compound	symmetry	system	functional	result
monoclinic Cd3SeTe2	Cm, monoclinic	+1% uniaxial strain parallel to [001]	DFT-PBE	computed band gap Eg 0.60 eV
monoclinic HfGeSiN4	Pm, monoclinic	-	DFT (LDA)	electron band mass 0.38 m_e
monoclinic K3MnSn2O7	C2/c, monoclinic	-	DFT-r2SCAN	magnetic moment 0.00 Bohr magnetons per atom
trigonal InGaAs2	P3m1, trigonal	-	DFT-PBE	formation energy per atom -0.26 eV atom⁻¹